Calculated properties

formula  symmetry  functional  ⟨d$_{NN}$⟩ (Se site, 3-fold coordination) [Å]
ordered Hf$_{0.75}$Zr$_{0.25}$Se$_{2}$  #12  r2SCAN  2.666